{"compound": "strontium molybdate(001) surface", "space_group": "P21/c, #14", "system": "slab thickness = 7.0 Å", "method": "HSE06", "calculated energy band gap [eV]": 5.62}
{"compound": "Hg2CdSeTe2", "space_group": "Cm, #8", "system": "neutral selenium vacancy, periodic cell with 36 atoms", "method": "PBEsol", "avg. 1NN radial relaxation around the defect (+ outward, − inward) [Å]": -0.292, "displacement d_max of the most displaced host atom [Å]": 0.912}